With r2SCAN+rVV10, we obtain for an unsupported 8-cation-layer (011) slab cleaved from ferroelectric o-ZrO$_2$ (Pca21) (P ∥ c, F⁻(ads) on the P+ face and substitutional F_O on the P− face, 2 of each per 38 Å² cell) (remark: not checked against measurements; it may have no barrier to the lower form; only metastable; the k-mesh can miss a band edge) an ionization energy at the positive polar face of 6.29 eV, an ionization potential of the negatively polarized surface of 5.98 eV, an electron affinity of the positive polar surface of 2.40 eV, a χ (P⁻ surface) of 2.09 eV and a computed energy band gap (counting any surface states) of 3.89 eV.